RPBE//r2SCAN+rVV10 run on (101) surface of α-cristobalite SiO₂ with a single-silanol density of 4.9 nm⁻², etch step (*O)SiF3 + MeOH(g) → *OH + SiF3(OCH3)(g) (MeOH breaking the last Si-O back bond; once the site has reacted with 2 HF), simulation box with 1.63 nm² in-plane area (remark: r2SCAN+rVV10 missed its lab check on barriers; a higher saddle may lie on the way; the saddle covers only a later part of the step) finished: energy barrier from the adsorbed reactants to the transition state = 2.01 eV, TS energy relative to isolated reactants = 1.70 eV